compound & symmetry & system & theory & result \\
\hline
Li3MoO3F3 & R3 & - & optB88-vdW & atomic volume 11 Å³/atom \\
CaPdBi2O6 & R3 & on the lattice of SrPdBi2O6 & HSE & calculated smallest direct gap 2.461 eV \\